Calculated properties

When KLiGeCl6 (F-43m) is calculated with LDA+SOC, the average volume per atom is 22.4 Å³/atom. When hexagonal MgBe$_3$O$_4$ (#186) is calculated with mBEEF, the CBM effective mass is 0.52 mₑ. We ran PBEsol on rhombohedral MgZr$_2$N (#160) and found that its ΔE$_f$ is -0.97 eV per atom. We ran r2SCAN on orthorhombic InGaAlSb$_3$ (#36) and found that its density ρ is 5.138 g/cm3, its average nearest-neighbour interatomic distance is 2.689 Å, its lattice constant a is 4.431 Å, its unit-cell parameter b is 23.06 Å, its lattice parameter c is 7.298 Å and its mean distance between the antimony site and the 4 closest atoms is 2.724 Å. We ran MACE-MPA-0 (machine-learned potential) on cubic MnRhTe (#216) and found that its compression modulus is 120 GPa. When orthorhombic BaLaPd$_6$Au$_4$ (#71) is calculated with MACE-MPA-0 (machine-learned potential), the isotropic shear modulus μ (Hill approximation) is 40.59 GPa, the aggregate Young's modulus Y (VRH) is 107.5 GPa, the Poisson's ratio ν$_H$ in the Hill approximation is 0.324, the v$_L$ (polycrystal) is 3.694 km s⁻¹, the isotropic aggregate V$_S$ is 1.884 km s⁻¹ and the Debye temperature Θ$_D$ from the average sound velocity is 229.2 K. We ran LDA on Ca2RhAuN (P4/mmm) and found that its average volume per atom is 17.8 Å³/atom. We ran PET-OMAD-S (machine-learned potential) on orthorhombic ZrRhNiCu (#47) (+3% strain applied along the [001] axis) and found that its lowest q = 0 optical phonon frequency ν$_{opt}$ (minus sign if imaginary) is 138.0 cm-1.